Calculated properties

PET-OMAD-S (machine-learned potential) gives Ba1 Lu1 O8 P2 (space group P-3m1, trigonal) a volume of 15 Å³/atom.
PET-OMat-S (machine-learned potential) gives Bi1 Pd8 Zn2 (space group C2/m, monoclinic) a bulk modulus of 134 GPa.
PBEsol predicts that Co2 Mg1 Pb1 (space group P4/mmm, tetragonal) (at the lattice parameters of MgCo2Sn) has a bulk modulus of 167 GPa.
LDA gives B1 Mn2 (space group I4/mcm, tetragonal) a near-Fermi-level density of states (DOS, window half-width ≈ 0.2 eV) of 0.822 states/eV per atom.
r2SCAN+rVV10 predicts that Cd1 Pd3 (space group P6_3/mmc, hexagonal) has a formation energy of -0.3 eV per atom.
r2SCAN gives Al4 O8 Si1 (space group C2/m, monoclinic) ((001)-plane biaxial strain: -1.2%) a harmonic mean of the directional hole effective masses of 5.979 m₀, a total energy per atom referenced to zero strain of 3.950 meV per atom and an avg. in-plane stress (+ = tension) of -5.173 GPa.
MS0 gives Al1 Li1 Nb1 Rh1 (space group F-43m, cubic) (remark: doubtful: the gap is so narrow that the bands may be inverted) a harmonic mean of the directional hole effective masses of 0.253 m₀.
r2SCAN predicts that C13H11Br2N2Sb (space group Cm, monoclinic) ((001)-plane biaxial strain: +1%) (remark: doubtful: the cell may not be fully relaxed) has an effective mass of electrons of 3.66 m₀.